cubic BiBaO3 (space group No. 225) | vdW-DF2 (remark: doubtful) | formation energy -2.04 eV per atom
GaSrGeH (space group No. 156) | PET-OMat-S (machine-learned potential) | formation energy -0.48 eV per atom
PtPdGeSi (space group No. 6) | AM05 (remark: doubtful: it includes the strain energy of another functional's geometry) | formation energy -0.59 eV per atom
PbTi2HfS6 (space group P4/mmm) | PBE | formation energy -0.78 eV per atom
GeSb2S4 (space group No. 119) | r2SCAN | formation energy -0.14 eV per atom
Zn2Pb2S3Se (space group No. 156) | LDA (remark: doubtful: it includes the strain energy of another functional's geometry) | formation energy -0.50 eV per atom
Al2Ga2PAs3 (space group No. 160) | PBE+D3(BJ) (remark: doubtful: it includes the strain energy of another functional's geometry) | formation energy -0.37 eV per atom
ordered Hf0.8Zr0.2N (space group No. 166) | PW91 (remark: doubtful: it includes the strain energy of another functional's geometry) | formation energy -1.96 eV per atom
ordered Cu2Sb0.25As0.75 (space group No. 38) | LDA (remark: doubtful: it includes the strain energy of another functional's geometry) | formation energy 0.03 eV per atom
ScLaO3 (space group No. 156) | LDA (remark: doubtful: it includes the strain energy of another functional's geometry) | formation energy -3.65 eV per atom
Al7NiPt2Ru4 (space group No. 99) | r2SCAN | formation energy -0.86 eV per atom
Ag2PbAsI (space group P3m1) | PBE+D3 | formation energy -0.16 eV per atom